Calculated properties

Crystal	Space group	Method	Remark	Formation energy from the elements [eV atom⁻¹]
Ag$_2$MgGeSe$_4$	#121	PET-OMAD-S (machine-learned potential)	-	-0.41
SnCdPb$_2$Te$_4$	#160	PET-MAD-S 1.6 (machine-learned potential)	-	-0.43
Mo$_3$NbCN$_3$	#156	OFR2	doubtful: it includes the strain energy of another functional's geometry	-0.73
ordered BaSe$_{0.5}$Te$_{0.5}$	#123	r2SCAN	-	-2.22
ZnAlGa$_2$Fe$_8$	#2	MACE-MPA-0 (machine-learned potential)	-	-0.12
NbPbNO$_2$	#108	MACE-MPA-0 (machine-learned potential)	doubtful: it relaxed to a cell whose proportions differ from the given one's by over 8%	-1.52
Mg5STe4	I-4m2	PBEsol+D3(BJ)	-	-0.88
ThCa$_2$Te$_4$	#65	PBEsol+SOC	doubtful: it includes the strain energy of another functional's geometry	-1.36
AlInBeSe$_4$	#82	HSE06	-	-0.87
HfScY	#107	MS-PBEl	-	0.12
SnGe9Si2	P3m1	HSE06	doubtful: it includes the strain energy of another functional's geometry	0.06
Sn$_2$BaO$_3$	#74	r2SCAN	-	-1.96
Ti$_4$WC$_5$	#87	LDA	doubtful: it includes the strain energy of another functional's geometry	-0.80
Ru$_3$Sc$_2$Ta	#123	vdW-DF3-opt1	-	-0.63
ordered In$_{0.875}$Al$_{0.125}$Sb	#160	PBEsol	-	-0.07
Al$_2$RbKSe$_4$	#6	PBEsol	-	-1.08
NiRu$_3$	#187	r²SCAN+rVV10	-	0.09
InAg$_3$Mg$_4$	#123	LDA	doubtful: it includes the strain energy of another functional's geometry	-0.22
BeCdGeS4	I-4	r²SCAN+D3(BJ)	doubtful: it includes the strain energy of another functional's geometry	-0.80
LiSnGaF6	P312	PBEsol	-	-2.60
ZnPd$_2$Au	#139	TM	-	-0.33
ordered Cd$_{0.75}$Hg$_{0.25}$Se	#160	PBEsol	-	-0.48
ScFClI	R3m	r²SCAN+D3(BJ)	-	-2.67
IrBa$_2$	#186	BEEF-vdW	-	-0.17